r²SCAN run on Cu₂YLaSi₂, film, in (112̄0) orientation,, around 8 Å in thickness, indices relative to the ordered structure's axes, outermost Cu exchanged for Ni finished: calculated band gap = 0.0 eV
HISS run on nickel dioxide (NiO₂), F_O in a sheet, 1 in every 24 substituted finished: net spin moment of the cell = 1 μB